First-principles data

the elementary step Ni(CH₂CHCH₂)* + H* → Ni* + CH₃CHCH₂* on NiSi₂(111) with Si termination was studied in rev-vdW-DF2 (remark: the saddle is only one stage's, and another may be higher; DFT didn't follow the whole path), where its dTS(Ni-C), breaking bond equals 2.09 Å, its C-H bond length in the transition state (forming bond) equals 1.57 Å, its magnitude of the TS imaginary frequency with the slab atoms held fixed equals 1278 cm-1, its q_Bader(ads) at the TS equals -0.54 e and its E_ZPE(TS) − E_ZPE(IS) equals -0.07 eV.